Simulation summary

When the etch step *InCl2 + Cl2(g) → *InCl2-Cl + Cl (on 1 As and 1 In) (Cl2 splitting its Cl-Cl bond; once the site has reacted with 2 Cl2) on clean In₀.₅Ga₀.₅As(110) surface (1.46 nm² cell) is calculated with transition-state theory on HSE06-D3(BJ)//r2SCAN+rVV10 (remark: not checked against measurements; a barrierless path may exist; a lower path may exist; a surface atom is also pulled from its site; the alloy is an ordered stand-in; the saddle may be that of another motion), the log10 of the rate per vacant site in s⁻¹ for barrier crossing from the gas phase, 1 Torr and 600 °C is 4.1, the log10 of the rate constant (s⁻¹) from an intermediate at 25 °C is 4.8, the log10 of the rate constant (s⁻¹) from an intermediate at 250 °C is 7.9 and the log10 of the rate constant (s⁻¹) from an intermediate at 600 °C is 9.6.
We ran r2SCAN+rVV10 on a C atom (bonded to 3 H and C; one of 2 alike) of intact adsorbed ZnEt2 on β-Si₃N₄(0001) (6.0 NH₂/nm², 6.0 NH/nm²) (coverage 0.67 per nm²) and found that its minimum C–H bond length is 1.09 Å, its longest C–H bond length is 1.10 Å, its d(C–C) is 1.54 Å and its perpendicular height above the outermost heavy atom of the adsorbate-free substrate is 3.0 Å.
We ran harmonic transition-state theory on r2SCAN+rVV10//rev-vdW-DF2 on MoO(OH)Br₂* dissociation into MoOBr₂* and OH* on Mo(111) (remark: the same calculation in rev-vdW-DF2 missed its lab check on barriers) and found that its log10 of the forward rate constant in s⁻¹ at 200 °C is 9.2, its log10 of the forward rate constant in s⁻¹ at 300 °C is 9.9, its log10 of the forward rate constant in s⁻¹ at 400 °C is 10.3 and its common logarithm of the rate constant of the back reaction in s⁻¹ per site, at 300 °C and unit coverages is 7.4.
We ran r2SCAN+rVV10//rev-vdW-DF2 on Al(Me-amd)(CH3)2 adsorbed on Cu(111) (Me-amd: N,N'-dimethylacetamidinate) (remark: the same calculation in rev-vdW-DF2 missed its lab check) and found that its surface binding energy of the adsorbate, E_b (negative if bound) is -1.39 eV and its E_f (vs. Al(s), CH₄(g), NH₃(g), H₂(g)) is 3.86 eV.
We ran r2SCAN on a Zn atom (bonded to 4 O at 1.85 to 2.06 Å) in a-InGaZnO (In:Ga:Zn = 1:1:2) (defect-free, quenched sample 2) (remark: such values missed their lab check; a learned potential made the glass; the sign means little, as η is near 1) and found that its C_Q(⁶⁷Zn) is -23.7 MHz and its asymmetry parameter η of the electric field gradient tensor is 0.92.
When an O atom (neighbours Zn at 2.05 Å (which has 4 O), In at 2.13 Å (5 O), In at 2.14 Å (5 O), In at 2.24 Å (5 O)) in amorphous InGaZnO4 (cooled at 270 K/ps) (defect-free, quenched sample 8) is calculated with r2SCAN ΔSCF (remark: not checked against measurements; a learned potential made the glass), the O 1s core-level binding energy shift relative to the O average in the defect-free film is 0.75 eV.
We ran r2SCAN on the point defect P(O) in cuprite (Cu₂O) and found that its nearest-neighbour distance d_NN of P (neighbour: Cu), charge 0 is 2.10 Å, its off-centre displacement of the P atom at charge 0 is 0.42 Å, its nearest-neighbour distance d_NN of P (neighbour: Cu), charge -1 is 2.10 Å and its off-centre displacement of the P atom at charge -1 is 0.37 Å.
We ran r2SCAN on a Ga atom (bonded to 5 O; to 4 O without the defect; 3.71 Å from the defect) at an O vacancy (charge +2; the missing O was bonded to 1 Ga and 3 Zn; nearest metals Ga at 2.1 Å, Zn at 2.2 Å, Zn at 2.2 Å, Zn at 2.2 Å and Ga at 3.0 Å) in non-crystalline Ga-Zn oxide of metal composition Ga:Zn = 1:1 (remark: not checked against measurements; a learned potential made the glass; includes a lasting rearrangement of the glass; without the cell's charged background, about 0.2 eV higher per unit of positive charge; with the core hole its sign may differ) and found that its ΔE_B(Ga 1s, initial state) with respect to the pristine-film Ga average is 0.24 eV and its Ga 1s binding energy shift without final-state effects, relative to the same atom in the absence of the defect is 0.32 eV.